| formula | symmetry | system | functional | remark | result |
|---|---|---|---|---|---|
| W2S3Se | Cm | sheet, 2 layers | PBE+D3(BJ) | - | theoretical band-gap energy 1.16 eV |
| η2-AlCu | - | neutral aluminum-on-copper antisite (site 1 of 3), cell size N_atoms = 30 | PBEsol | - | density of states N(E) averaged over approximately EF ± 0.4 eV 0.230 states/eV per atom |
| HfO₂ | P3̄m1 | neutral missing oxygen atom, O-rich environment, 27 atoms per supercell | r2SCAN+rVV10 | doubtful: it includes the strain energy of another functional's geometry | energy of formation 7.42 eV |
| Rh₃Te₄(110) | C2/m | 7.6 Å thick film | PBEsol | - | workfunction 4.73 eV |
| BiSb3Te6 | Pm | sheet, 2 layers | HSE06 | - | conduction band minimum below the vacuum level 4.25 eV |
| Nb₂InC MAX phase | P6₃/mmc | neutral interstitial nitrogen atom, cell size N_atoms = 32 | PBE | - | max. displacement of host atoms 0.203 angstrom |
| PtTe₂ | - | 2D sheet | HSE06@PBE | - | theoretical largest energy gap near the Fermi level 1.001 eV; theoretical occupied-unoccupied gap 1.001 eV |
| orthorhombic LuCrO₃(100) | - | 5.5 Å thick film | PBEsol | not the ground state | specific surface energy 1.65 J/m2 |
| VPtNi | Imm2 | - | PBEsol | - | density of states N(E) averaged over approximately EF ± 0.2 eV 0.787 states/eV per atom; average Fermi velocity 3.629 10⁵ m/s |
| Sn2S3Se | Cm | sheet, 1 layer | LDA | doubtful | me* 0.35 mₑ |
| alpha-Sr3P2O8 | R-3m | - | HSE06@PBE | - | theoretical largest energy gap near the Fermi level 7.446 eV; theoretical occupied-unoccupied gap 7.446 eV |
| AgCuAl2 | Imm2 | (100) surface, 8.7 Å film | PBE | - | mean nearest-neighbour (NN) spacing 2.594 angstrom; slab thickness between the outermost nuclei 7.269 angstrom; closest atom–atom distance 2.533 angstrom |
| CdP₂(010) | Pna2₁ | 11.0 Å thick film | r²SCAN | - | specific surface energy 0.79 J/m2 |
| La₂PtZnGe₂ | P6̄m2 | neutral missing germanium atom (next to 3 Pt), 24-atom simulation cell, with respect to the elemental phases | PET-OMAD-S (machine-learned potential) | - | energy of formation 2.07 eV |
| MgHgS2 | R3m | neutral S vacancy (next to 3 Hg and 1 Mg), 28-atom cell, from the pure elements | PBE | - | energy of formation 1.49 eV |
| 2H-WTe₂ | P6₃/mmc | 2D sheet, 4-layer stack | HSE06@PBE | - | conduction band minimum below the vacuum level 3.40 eV |